Calculated properties

At the LAK on r²SCAN geometries level, a Zn atom (bonded to 4 O; 2.43 Å from the defect) at interstitial H (charge -1; as H on metal; nearest metals Ga at 1.6 Å, Zn at 2.0 Å, Zn at 2.4 Å, Ga at 3.1 Å and Zn at 3.1 Å) in amorphous phase of InGaZnO4 (3 K/ps quench) (remark: such values missed their lab check; a learned potential made the glass; usually not the lowest form at this charge) shows a nuclear quadrupole coupling constant C_Q of ⁶⁷Zn of 22.0 MHz.